DFT results

amorphous InGaZnO4 of low density (5.24 g/cm³), In atom (bonded to 5 O at 2.06 to 2.23 Å), defect-free, quenched sample 4 by HSE06 on r2SCAN geometries (remark: such values missed their lab check, which had only other elements; a learned potential made the glass) → quadrupole coupling constant C_Q of ¹¹⁵In -164 MHz